{"formula": "2H-MoS2", "sg": "P63/mmc", "case": "Si on S's site", "xc": "DD-RSH-CAM", "remark": "not converged with the cell's size", "(0/−) defect level above the top of the valence band [eV]": 0.47, "(0/−) defect level below the bottom of the conduction band [eV]": 1.00}
{"formula": "cuprite (Cu2O)", "case": "interstitial H atom", "xc": "G0W0 from r2SCAN + r2SCAN relaxation energies", "remark": "spin-orbit coupling matters here, and is left out; the carriers probably lie mostly on the host's atoms; a doubtful quasiparticle; not converged with the cell's size; not checked against measurements", "(0/−) defect level above the top of the valence band [eV]": 1.35}
{"formula": "baddeleyite-type HfO2", "case": "interstitial C atom, overall spin moment 1 μB when the defect charge is +3, 0 μB when it is +2, metastable arrangement when it is +3", "xc": "r²SCAN", "remark": "one charge is never the lowest (negative U); this method missed its lab check", "(3+/2+) defect level above the top of the valence band [eV]": 0.23, "(3+/2+) defect level below the bottom of the conduction band [eV]": 4.36}
{"formula": "wurtzite CdSe", "sg": "P63mc, No. 186", "case": "Si on the Se site", "xc": "G0W0 from r2SCAN + r2SCAN+rVV10 relaxation energies", "remark": "spin-orbit coupling matters here, and is left out; a charge may not be stable; an unsure finite-size correction; not converged with the cell's size; not checked against measurements", "(4+/3+) defect level above the top of the valence band [eV]": 0.33}
{"formula": "ordered Hf0.5Zr0.5O2", "sg": "P-1, No. 2", "case": "interstitial Fe atom, ordered phase of the alloy", "xc": "r2SCAN with HSE06 band edges", "remark": "a lower state may be missing; less sure for a partly filled d or f shell; the host's gap may be too narrow", "(3+/2+) defect level above the top of the valence band [eV]": 2.11, "(3+/2+) defect level below the bottom of the conduction band [eV]": 3.27, "(2+/+) defect level above the top of the valence band [eV]": 3.19, "(2+/+) defect level below the bottom of the conduction band [eV]": 2.19, "(+/0) defect level above the top of the valence band [eV]": 4.19, "(+/0) defect level below the bottom of the conduction band [eV]": 1.19}
{"formula": "zincblende GaAs", "sg": "F-43m, No. 216", "case": "Re on the Ga site", "xc": "DD-RSH-CAM", "remark": "spin-orbit coupling matters here, and is left out; less sure for a partly filled d or f shell; a charge may not be stable", "(0/−) defect level above the top of the valence band [eV]": 1.51, "(0/−) defect level below the bottom of the conduction band [eV]": 0.06}
{"formula": "4H-SiC", "sg": "P63mc, No. 186", "case": "K on the C site, at the 2b Wyckoff position with 4 Si nearest neighbours, average distance 1.88 Å", "xc": "r2SCAN with HSE06 band edges", "remark": "a lower state may be missing; an unsure finite-size correction; the host's gap may be too narrow", "(5+/4+) defect level above the top of the valence band [eV]": 0.45, "(5+/4+) defect level below the bottom of the conduction band [eV]": 2.69}
{"formula": "zinc-blende SiGe", "sg": "F-43m", "case": "interstitial Zn, an ordered alloy, in its lowest form at each charge", "xc": "DD-r2SCAN", "remark": "not checked against measurements", "(+/0) defect level above the top of the valence band [eV]": 0.46, "pressure coefficient of the (+1/0) transition level relative to the valence band maximum [meV/GPa]": 0, "pressure coefficient of the (+1/0) transition level relative to the conduction band, as depth below the CBM [meV/GPa]": -17}
{"formula": "fluorite CeO2", "case": "C on the Ce site", "xc": "DD-RSH-CAM", "remark": "r2SCAN misplaces the host's 4f levels; a charge may not be stable; the carriers may be the host's own", "(0/2−) defect level above the top of the valence band [eV]": 4.93, "(0/2−) defect level below the bottom of the conduction band [eV]": 0.20}
{"formula": "substitutional defect In_Ga in an unsupported GaSe sheet one monolayer thick", "xc": "r2SCAN+rVV10", "remark": "such values missed their lab check", "(0/−) defect level above the top of the valence band [eV]": 2.94, "(0/−) defect level below the bottom of the conduction band [eV]": -0.35, "position of the 0/-1 defect transition level relative to E_vac [eV]": -3.15}
{"formula": "Si-I", "case": "complex formed by Ga on a lattice site and Al on a lattice site, minimum-energy configuration at every charge state", "xc": "DD-r2SCAN", "remark": "the pair may not be bound", "(−/2−) defect level above the top of the valence band [eV]": 0.93, "pressure coefficient of the (-1/-2) transition level relative to the valence band maximum [meV/GPa]": -4, "pressure coefficient of the (-1/-2) transition level relative to the conduction band, as depth below the CBM [meV/GPa]": -13}
{"formula": "InGaZnO4", "sg": "P2/m, No. 10", "case": "complex formed by an O monovacancy and Mg on the Zn site, ordered-cation cell, O site, neighbours 3 In + 1 Zn, d_avg = 2.12 Å, M = 1 μB (q = +1), M = 0 μB (q = 0), metastable at q = 0", "xc": "HISS", "remark": "one charge is never the lowest (negative U); the pair isn't bound at some charges; this method missed its lab check", "(+/0) defect level above the top of the valence band [eV]": 3.24, "(+/0) defect level below the bottom of the conduction band [eV]": 0.80}
{"formula": "freestanding 1T-ZrSe2 monolayer with one Zr adatom", "xc": "r2SCAN+rVV10+SOC", "remark": "such values missed their lab check", "(2+/+) defect level above the top of the valence band [eV]": 0.08, "(2+/+) defect level below the bottom of the conduction band [eV]": 0.61, "position of the +2/+1 defect transition level relative to E_vac [eV]": -5.76, "(+/0) defect level above the top of the valence band [eV]": 0.36, "(+/0) defect level below the bottom of the conduction band [eV]": 0.33, "position of the +1/0 defect transition level relative to E_vac [eV]": -5.48}
{"formula": "N on O's site in amorphous In-Ga oxide (In:Ga = 1:2)", "case": "at an O site originally bonded to Ga at 1.82 Å, In at 2.10 Å, In at 2.21 Å", "xc": "r²SCAN", "remark": "a learned potential made the glass; not checked against measurements, and a related check on crystals missed; one site in one model", "(+/−) defect level above the top of the valence band [eV]": 0.71}
{"formula": "cubic BAs", "case": "Zr on the B site", "xc": "DD-RSH-CAM", "remark": "less sure for a partly filled d or f shell; this method missed its lab check", "(+/0) defect level above the top of the valence band [eV]": 1.26, "(+/0) defect level below the bottom of the conduction band [eV]": 0.53}
{"formula": "cubic ZnTe", "case": "interstitial Co atom", "xc": "HSE06", "remark": "a lower state may be missing; spin-orbit coupling matters here, and is left out; less sure for a partly filled d or f shell; a charge may not be stable; this method missed its lab check", "(+/0) defect level above the top of the valence band [eV]": 2.24, "(+/0) defect level below the bottom of the conduction band [eV]": 0.09, "(0/−) defect level above the top of the valence band [eV]": 2.24, "(0/−) defect level below the bottom of the conduction band [eV]": 0.08}
{"formula": "β-Ga2O3", "sg": "C2/m", "case": "Na on Ga's site, on the 4i site with 6 O neighbours at a mean 1.99 Å", "xc": "DD-RSH-CAM", "remark": "a charge may not be stable; the host's gap may be too wide", "(3+/2+) defect level above the top of the valence band [eV]": 1.58, "(3+/2+) defect level below the bottom of the conduction band [eV]": 4.16, "(2+/+) defect level above the top of the valence band [eV]": 1.59, "(2+/+) defect level below the bottom of the conduction band [eV]": 4.15}
{"formula": "alpha-GeSe", "sg": "Pnma, No. 62", "case": "O on the Se site", "xc": "r2SCAN+rVV10 with HSE06 band edges", "remark": "a charge may not be stable", "(0/2−) defect level above the top of the valence band [eV]": 1.34, "(0/2−) defect level below the bottom of the conduction band [eV]": 0.02}
{"formula": "interstitial Cr inside the layer in free-standing monolayer 2H-WSe2", "xc": "r2SCAN+rVV10+SOC", "remark": "the same atoms are lower as another defect; such values missed their lab check", "(0/−) defect level above the top of the valence band [eV]": 1.40, "(0/−) defect level below the bottom of the conduction band [eV]": 0.01, "position of the 0/-1 defect transition level relative to E_vac [eV]": -3.69}
{"formula": "corundum (Al2O3)", "case": "complex formed by an O monovacancy and F on the O site, minimum-energy configuration at every charge state", "xc": "HSE06", "remark": "not checked against measurements", "(0/−) defect level above the top of the valence band [eV]": 7.08, "pressure coefficient of the (0/-1) transition level relative to the valence band maximum [meV/GPa]": 30, "pressure coefficient of the (0/-1) transition level relative to the conduction band, as depth below the CBM [meV/GPa]": 22}
{"formula": "Cr_Mo defect in a free-standing 2H-MoTe2 monolayer", "xc": "r2SCAN+rVV10", "remark": "such values missed their lab check", "(+/0) defect level above the top of the valence band [eV]": -0.18, "(+/0) defect level below the bottom of the conduction band [eV]": 1.36, "position of the +1/0 defect transition level relative to E_vac [eV]": -5.26, "(0/−) defect level above the top of the valence band [eV]": 1.00, "(0/−) defect level below the bottom of the conduction band [eV]": 0.18, "position of the 0/-1 defect transition level relative to E_vac [eV]": -4.08}
{"formula": "beta-Si3N4", "sg": "P63/m, No. 176", "case": "Rh on the Si site", "xc": "G0W0 from r2SCAN + r2SCAN relaxation energies", "remark": "less sure for a partly filled d or f shell; a charge may not be stable; an unsure finite-size correction; the carriers may be the host's own; the host's gap may be too narrow; not converged with the cell's size; not checked against measurements", "(4−/5−) defect level above the top of the valence band [eV]": 5.95}
{"formula": "one N atom replacing one O atom in amorphous In-Ga-Zn oxide (In:Ga:Zn atomic ratio 1:3:2)", "case": "fourfold-coordinated O site, originally 1.85 Å from Ga, 2.06 and 2.12 Å from two In, 2.47 Å from Zn", "xc": "r²SCAN", "remark": "a learned potential made the glass; not checked against measurements, and a related check on crystals missed; one site in one model", "(+/−) defect level above the top of the valence band [eV]": 0.67}
{"formula": "alpha-quartz SiO2", "sg": "P3221, No. 154", "case": "complex formed by an interstitial Cu atom and C on the Si site, minimum-energy configuration at every charge state", "xc": "DD-r2SCAN", "remark": "not checked against measurements", "(2+/+) defect level above the top of the valence band [eV]": 3.87, "pressure coefficient of the (+2/+1) transition level relative to the valence band maximum [meV/GPa]": -80, "pressure coefficient of the (+2/+1) transition level relative to the conduction band, as depth below the CBM [meV/GPa]": 209}
{"formula": "Mn on Hf's site in free-standing monolayer 1T-HfS2", "xc": "dielectric-dependent range-separated hybrid r2SCAN", "remark": "the defect holds the carrier little better than the perfect sheet does; such values missed their lab check", "(2+/0) defect level above the top of the valence band [eV]": 0.22, "(2+/0) defect level below the bottom of the conduction band [eV]": 2.83, "position of the +2/0 defect transition level relative to E_vac [eV]": -7.27}
{"formula": "MgO", "sg": "Fm-3m", "case": "Tc on Mg's site, in its lowest form at each charge", "xc": "DD-r2SCAN", "remark": "not checked against measurements", "(+/0) defect level above the top of the valence band [eV]": 5.25, "pressure coefficient of the (+1/0) transition level relative to the valence band maximum [meV/GPa]": 1, "pressure coefficient of the (+1/0) transition level relative to the conduction band, as depth below the CBM [meV/GPa]": 63}
{"formula": "Cr substituting for Zr in free-standing monolayer 1T-ZrS2", "xc": "rev-vdW-DF2", "remark": "a shallow level, mostly set by the cell's size; depends on the cell's size; one charge is never the lowest in HSE06 (negative U); such values missed their lab check", "(0/−) defect level above the top of the valence band [eV]": 0.22, "(0/−) defect level below the bottom of the conduction band [eV]": 0.92, "position of the 0/-1 defect transition level relative to E_vac [eV]": -6.38}
{"formula": "zincblende BN", "case": "interstitial Ru atom", "xc": "HSE06", "remark": "a lower state may be missing; not converged with the cell's size; less sure for a partly filled d or f shell; a charge may not be stable; the host's gap may be too narrow; this method missed its lab check", "(+/0) defect level above the top of the valence band [eV]": 3.67, "(+/0) defect level below the bottom of the conduction band [eV]": 2.12}
{"formula": "diamond-cubic Ge", "case": "Ir on a lattice site, net spin moment: 0 μB for charge +1, 1 μB for charge 0", "xc": "DD-r2SCAN", "(+/0) defect level above the top of the valence band [eV]": 0.28, "(+/0) defect level below the bottom of the conduction band [eV]": 0.42}
{"formula": "greenockite (CdS)", "case": "interstitial O atom", "xc": "HSE06", "remark": "a lower state may be missing; this method missed its lab check", "(+/0) defect level above the top of the valence band [eV]": 0.64, "(+/0) defect level below the bottom of the conduction band [eV]": 1.59}
{"formula": "one N atom replacing one O atom in amorphous In-Ga-Zn oxide (In:Ga:Zn atomic ratio 2:3:1)", "case": "at an O site originally bonded to Ga at 1.86 Å, In at 2.05 Å, Ga at 2.23 Å", "xc": "r²SCAN", "remark": "a learned potential made the glass; not checked against measurements, and a related check on crystals missed; one site in one model; may include the glass's own relaxation", "(+/−) defect level above the top of the valence band [eV]": 0.92}
{"formula": "ScAl7N8", "sg": "Cm", "case": "O on N's site, an ordered alloy, on the 2a site with 3 Al + 1 Sc neighbours at a mean 1.92 Å", "xc": "HSE06", "remark": "a lower state may be missing; a charge may not be stable; the host's gap may be too narrow; this method missed its lab check", "(+/0) defect level above the top of the valence band [eV]": 4.79, "(+/0) defect level below the bottom of the conduction band [eV]": 0.59, "(0/−) defect level above the top of the valence band [eV]": 5.02, "(0/−) defect level below the bottom of the conduction band [eV]": 0.36}